First-principles data

compound	case	method	remark	result
non-crystalline InGaZnO4	O atom (neighbours Ga at 1.89 Å (which has 4 O), Zn at 2.00 Å (4 O), Zn at 2.12 Å (4 O), Zn at 2.13 Å (4 O); 2.41 Å from the defect) at an O vacancy (charge 0; the missing O was bonded to 1 In and 3 Zn; nearest metals In at 1.5 Å, Zn at 2.0 Å, Zn at 2.1 Å, Zn at 2.2 Å and Ga at 3.9 Å), 1 eV smearing, energy calibration from the experimental ZnO peak position	LAK with a full core hole on r²SCAN geometries	such values missed their lab check; a learned potential made the glass	onset of the O K-edge absorption (where the cross-section reaches 0.25 Mb) 532.17 eV; centroid of the O K-edge absorption (over 528 to 548 eV) 538.33 eV; peak energy of the O K-edge absorption (1st of 2 peaks) 534.7 eV; peak energy of the O K-edge absorption (2nd of 2 peaks) 545.0 eV
substitutional H on an O site in amorphous indium gallium oxide (In/Ga = 3/1)	q = -1, d(H–Ga) = 1.76 Å, d(H–In) = 2.05 Å, d_min(H···O) = 2.72 Å	DFT-r2SCAN	a learned potential made the glass; this method's wavenumbers just missed their lab check	highest harmonic wavenumber of H 1216 cm-1; Bader charge of H -0.49 e